First-principles data

| Crystal | Symmetry | System | Method | Remark | Result |
|---|---|---|---|---|---|
| initially bare Al(100), after adsorbing 12.6 H per nm² | - | 1.27 nm² cell | r²SCAN+rVV10 | - | mean net atomic charge (Bader) before modification, surface Al that gains 3 added H neighbours 0.00 e; avg. Bader partial charge, surface Al carrying 3 added H, after modification 1.41 e; initial mean bond distance to back-bonded Al neighbors, intact bonds, for surface Al that takes up 3 added H 2.839 angstrom; mean Al–Al back-bond length after modification, intact back bonds of surface Al bonded to 3 added H 2.859 angstrom |
| ZrO<sub>2</sub> in the tetragonal P42/nmc structure with La replacing 6.25% of the cations, charge-balanced by vacancies on 1.56% of the O sites | - | epitaxial constraint: polar phase (111), biaxial strain -2%, orientation of lowest energy for this phase, 1 SQS, Zr<sub>30</sub>La<sub>2</sub>O<sub>63</sub> | DFT-r2SCAN | not checked against measurements; the tetragonal cell is distorted, and is tetragonal only on average | mean electronic dielectric constant 4.98 |
| amorphous multicomponent oxide with In, Ga and Zn cations in a mole ratio of 2:2:1 | - | O atom (of a hydroxyl; neighbours In at 2.22 Å (which has 5 O), In at 2.28 Å (6 O), In at 2.42 Å (5 O); H at 0.973 Å; 0.97 Å from the defect) at interstitial H (charge +1; as a hydroxyl; nearest metals In at 2.6 Å, In at 2.8 Å, In at 2.9 Å, In at 3.0 Å and Ga at 3.1 Å), broadening = 1 eV, energy calibrated to expt. ZnO peak | LAK with a full core hole on r²SCAN geometries | not checked against measurements; a learned potential made the glass | absolute height of the 1st of 3 peaks in the oxygen K-edge absorption spectrum 1.40 Mb; X-ray absorption cross-section σ at the 2nd of 3 O K-edge peaks 0.78 Mb; absolute height of the 3rd of 3 oxygen K-edge absorption peaks 0.43 Mb |
| bare ruthenium(0001) | - | reaction Ru(EtCp)2 → C14H17Ru* + H* (by C-H scission; Ru(EtCp)2 = bis(ethylcyclopentadienyl)ruthenium) at a full inhibitor layer of ethanol (bound by EtOH → C2H5O* + ½ H2; 5.7 per nm²), surface cell area 1.57 nm², p = 10 Pa | transition-state theory on rev-vdW-DF2//r²SCAN+rVV10 | not checked against measurements; the inhibitors move aside, over an unknown barrier; with estimated vibrations | Arrhenius activation energy E<sub>a</sub> with the adsorbed state as initial state, T = 250 °C 1.27 eV; log10 of the rate constant from the adsorbed state in s⁻¹ at 250 °C 0.6; lg(k<sub>rev</sub>/s⁻¹), T = 250 °C 5.5; log10 of the reaction probability at 250 °C -13.4 |
| Ge + W system (two neutral atoms in free space) | - | lowest electronic state found, relative to the separated-atom limit | scalar-relativistic MP2 | not checked against measurements; lacks spin-orbit coupling, which matters here; less sure, as one determinant describes the pair poorly | two-body interaction energy at 1.3 Å separation 44.57 eV |
| reaction MoF6* + SiH3* → MoF5* + SiH3F* on Si-terminated hexagonal MoSi2(10-11) | - | - | RPBE//rev-vdW-DF2 | the surface itself rearranges; only an estimate, as no saddle converged; further bonds break past the saddle | E<sub>act</sub> vs. separately adsorbed reactants 1.74 eV |
| aqueous [Co(NO2)(H2O)4]⁺ | - | distorted octahedral, quartet, ligand bound by 2 O; ligand, in any protonation state: nitrite | B3LYP-D4/C-PCM with no outer waters | - | Co–O(ligand) bond length 2.174 angstrom; distance from Co to the nearest coordinated water oxygen 2.102 angstrom; longest Co–water bond distance 2.107 angstrom |
| P42/nmc tetragonal HfO<sub>2</sub>:N (3.12% of anion sites) with charge-compensating V_O (1.56% of O sites) | - | pseudomorphic to the polar phase's (111) plane biaxially strained by -2%, adopting its own minimum-energy orientation, Hf<sub>32</sub>O<sub>61</sub>N<sub>2</sub> cell | HSE06 on r²SCAN+rVV10 geometries | not checked against measurements; the tetragonal cell is distorted, and is tetragonal only on average | theoretical bandgap energy (counting any defect levels) 5.29 eV |
| interstitial F in amorphous In-Zn oxide (In:Zn = 1:1) | - | at a site where it rests at charge -1 as a fluoride ion, with F bonded to Zn at 2.18 Å, In at 2.22 Å, In at 2.36 Å, In at 2.46 Å, Fermi level at the conduction band minimum, against ½F2 | HSE06 (relaxed in HSE06) | a learned potential made the glass; not checked against measurements; one site in one model | formation energy in charge state -1 -3.19 eV |
| orthorhombic Si<sub>2</sub>ON<sub>2</sub> | #36 | Mn interstitial defect, each chemical potential set to the energy per atom of the pure element | r²SCAN with HSE06 band edges | a lower state may be missing; an unsure finite-size correction; not checked against measurements | ΔH<sub>f</sub> (E<sub>F</sub> = E<sub>VBM</sub> + E<sub>g</sub>/2) 2.70 eV; thermodynamically stable charge state at E<sub>F</sub> = E<sub>VBM</sub> + E<sub>g</sub>/2 2 e |
| α-cristobalite SiO<sub>2</sub> cut along the (101) plane and hydroxylated to 4.9 Q³ Si–OH groups per nm² | - | etch step (*O)3HfF + H2O(g) → (*O)2HfF(OH)···*OH (H2O adding across the Hf-O back bond; Hf in place of the reacting Si atom), supercell cross-section 1.63 nm² | r²SCAN+rVV10 | - | zero-point contribution to the activation barrier measured from the adsorbed reactant -0.13 eV; ΔZPE (separated reactants → TS) -0.02 eV; ZPE(adsorbed reactant state) − ZPE(separated reactants) 0.11 eV; zero-point term in the energy of reaction, referenced to the separated reactants 0.08 eV |
| cleavage of hydrogen from surface-bound NH<sub>2</sub>, with NH and H both staying adsorbed, on tetragonal WSi<sub>2</sub>(112) terminated by silicon | - | - | harmonic transition-state theory on optB88-vdW//rev-vdW-DF2 | the same calculation in rev-vdW-DF2 missed its lab check on barriers; the surface itself rearranges | base-10 logarithm of the forward reaction rate constant in s⁻¹ at 200 °C -4.9; base-10 logarithm of the forward reaction rate constant in s⁻¹ at 300 °C -2.0; base-10 logarithm of the forward reaction rate constant in s⁻¹ at 400 °C 0.1; log10 of the reverse rate coefficient in s⁻¹ per surface site at 300 °C, for unit coverages of the reacting species -2.5 |
| Sb + I system (two neutral atoms in free space) | - | lowest state found, classical two-body scattering using the repulsive portion of V(R), COM collision energy | scalar-relativistic PBE0 | not checked against measurements | transport cross-section σ<sub>tr</sub> at E = 100 eV 5.98 Å²; transport cross-section σ<sub>tr</sub> at E = 300 eV 3.79 Å²; transport cross-section σ<sub>tr</sub> at E = 1000 eV 2.14 Å²; transport cross-section σ<sub>tr</sub> at E = 3000 eV 1.14 Å² |
| gaseous BH2I | - | name: iodoborane | ωB97M-V//ωB97X-D3(BJ) | not checked against measurements | vertical electron affinity 0.30 eV; adiabatic electron affinity (EA_a) 0.50 eV; anion VDE 1.02 eV |
| a free-standing (101) film of 5 cation layers cut from polar orthorhombic (Pca21) HfO2 | - | polar axis c, bare | LDA on r²SCAN+rVV10 geometries | not checked against measurements | bulk energy of the parent phase with respect to monoclinic P21/c bulk 48.6 meV per cation |
| SrAu5 | P6/mmm | - | RPBE | not checked against measurements | square of the intraband plasma energy along the a axis 27.4 eV²; c-axis Drude plasma energy squared 59.1 eV² |
| amorphous multicomponent oxide with In, Ga and Zn cations in a mole ratio of 1:3:6 | - | Ga atom (bonded to 4 O; 3.86 Å from the defect) at an O vacancy holding two H (charge +2; as one H on metal and a hydroxyl; the missing O was bonded to 1 In, 1 Ga and 1 Zn; nearest metals Ga at 2.1 Å, Zn at 2.5 Å, In at 2.7 Å, Zn at 3.3 Å and Ga at 3.5 Å) | HSE06 on r²SCAN geometries | such values missed their lab check; a learned potential made the glass | ⁷¹Ga quadrupole coupling constant (C_Q) -19.3 MHz |
| polar orthorhombic (Pca21) ZrO2 with Y on 6.25% of the cation sites, Ce on 3.12% of the cation sites and compensating vacancies on 1.56% of the O sites | - | stress-free, one quasi-random Zr29Y2CeO63 cell | DFT (LDA) | not checked against measurements | mean electronic dielectric constant 5.48 |
| Ti(CH<sub>3</sub>)Cl<sub>2</sub>* → TiCl<sub>2</sub>* + CH<sub>3</sub>* on Al-terminated γ-TiAl(110) | - | - | harmonic transition-state theory on r²SCAN+rVV10//rev-vdW-DF2 | the same calculation in rev-vdW-DF2 missed its lab check on barriers; the energy of spin polarization is rev-vdW-DF2's; the saddle has no imaginary mode on a rigid slab; the saddle is mainly another motion than the bond's breaking; the slab's lower magnetic state isn't used | base-10 logarithm of the forward reaction rate constant in s⁻¹ at 200 °C 5.4; base-10 logarithm of the forward reaction rate constant in s⁻¹ at 300 °C 6.7; base-10 logarithm of the forward reaction rate constant in s⁻¹ at 400 °C 7.7; log10 of the reverse rate coefficient in s⁻¹ per surface site at 300 °C, for unit coverages of the reacting species 8.5 |
| Heusler ZnNi<sub>2</sub>Ge | - | r2SCAN-relaxed structure | DFT-r2SCAN | - | product of bulk resistivity and electron mean free path, ρ₀λ, for constant mean free path 7.17 ×10⁻¹⁶ Ω m² |
| V + Cs system (two neutral atoms in free space) | - | in the lowest electronic state located | scalar-relativistic r²SCAN | - | highest occupied orbital eigenvalue ε<sub>H</sub> at 2.2 Å -2.47 eV; highest occupied orbital eigenvalue ε<sub>H</sub> at 2.4 Å -2.29 eV; highest occupied orbital eigenvalue ε<sub>H</sub> at 2.6 Å -2.03 eV; highest occupied orbital eigenvalue ε<sub>H</sub> at 2.8 Å -1.84 eV |
| an extra Ru atom in hydrogenated amorphous silicon carbide (SiC:H) with 42% H | - | mean over cells' lowest sites | PBEsol on r²SCAN geometries | not checked against measurements; the glass is a bond-switching model; inside a band | ε(+2/0) − E<sub>v</sub> -0.07 eV |
| β-phase ZrF<sub>4</sub>(100) | - | ligand transfer F* + SiCl2(CH3)2 → Cl* + SiFCl(CH3)2, which hands Cl to a top Zr atom (originally bonded to 6 F), 1.54 nm^2 surface supercell | r²SCAN+rVV10 | - | zero-point energy contribution to the activation energy from the adsorbed state 0.00 eV; ΔZPE of the transition state relative to the separated reactants 0.03 eV; ZPE contribution to the adsorption energy of the unreacted adsorbed state 0.04 eV; difference in zero-point vibrational energy between the separated products and the separated reactants 0.01 eV |
| cleavage of the SiH<sub>3</sub>SiH–SiH<sub>3</sub> bond in gas-phase SiH(SiH<sub>3</sub>)<sub>2</sub> | - | - | B2GP-PLYP-D3(BJ)//ωB97X-D3(BJ) | not checked against measurements | 0 K bond dissociation energy 2.62 eV |